Compound; Symmetry; Case; Theory; Remark; Substitutional energy [eV]
corundum-type divanadium trioxide; -; antimony at the vanadium position, site fraction 1/16; r2SCAN+rVV10; doubtful: it includes the strain energy of another functional's geometry; 4.94
Au2Ga2Y; Cmme; cadmium at the gallium position (4-fold site), site fraction 1/12; HSE06; -; 0.55